Calculated properties

- amorphous InGaZnO4 generated with a cooling rate of 270 K/ps, O atom (bonded to 3 In; 3.15 Å from the defect) at an O vacancy (charge +2; the missing O was bonded to 1 In, 1 Ga and 1 Zn; nearest metals In at 1.9 Å, Zn at 2.0 Å, Ga at 2.5 Å, Ga at 3.1 Å and Ga at 3.3 Å): HSE06 on r2SCAN geometries (remark: such values missed their lab check; a learned potential made the glass) quadrupole coupling C_Q of ¹⁷O 3.98 MHz